According to SOGGA, a neutral Se interstitial in Zr2Pt3S5Se5 (space group P3m1) (45-atom cell, from the pure elements) (remark: doubtful: it includes the strain energy of another functional's geometry) has a formation energy of 1.10 eV.
At the r2SCAN level, a neutral missing Pt atom in tetragonal Al4PtRh3 (space group P4/mmm) (32-atom host supercell, chemical potentials taken from the elemental phases) shows a formation energy of 1.59 eV.
At the r2SCAN level, a neutral missing Rh atom in tetragonal Bi2RhY (space group P4/nmm) (32-atom host supercell, chemical potentials taken from the elemental phases) shows a formation energy of 0.13 eV.
At the PBEsol level, neutral Ga on the Nb site in tetragonal ordered NbGa1.5Al1.5 (space group P-4m2) (32-atom host supercell, chemical potentials taken from the elemental phases) shows a formation energy of 3.01 eV.
According to TM, neutral interstitial C in triclinic Al11Re4 (space group P-1) (30-atom cell, Re-rich growth conditions) (remark: doubtful: it includes the strain energy of another functional's geometry) has a formation energy of 1.34 eV.
At the r2SCAN level, a neutral missing Mg atom (site 2 of 5) in tetragonal HfMg14Ca (space group P4/mmm) (32-atom host supercell, chemical potentials taken from the elemental phases) shows a formation energy of 0.91 eV.
According to r2SCAN, a neutral Zr-on-Cr antisite in ZrCrGe (space group P31m) (27-atom cell, from the pure elements) has a formation energy of -0.14 eV.
At the MACE-MPA-0 (machine-learned potential) level, neutral interstitial He in tetragonal Ga5RuY (space group P4/mmm) (28-atom host supercell, chemical potentials taken from the elemental phases) shows a formation energy of 0.74 eV.
At the MACE-MPA-0 (machine-learned potential) level, neutral S on the Cr site in cubic GaNiCr4S8 (space group F-43m) (28-atom host supercell, chemical potentials taken from the elemental phases) shows a formation energy of 3.46 eV.
At the r2SCAN level, a neutral missing Se atom in orthorhombic ordered Mg0.5Cd0.5S0.75Se0.25 (space group Cmmm) (32-atom host supercell, chemical potentials taken from the elemental phases) shows a formation energy of 3.04 eV.
At the MACE-MPA-0 (machine-learned potential) level, neutral Zn on the Te site (site 3 of 3) in rhombohedral ordered Mg0.25Zn0.75Se0.25Te0.75 (space group R3m) (32-atom host supercell, chemical potentials taken from the elemental phases) shows a formation energy of 2.88 eV.
According to PBEsol, a neutral Mn-on-Ta antisite in TaMnPt2 (space group P4/mmm) (32-atom cell, from the pure elements) has a formation energy of 1.18 eV.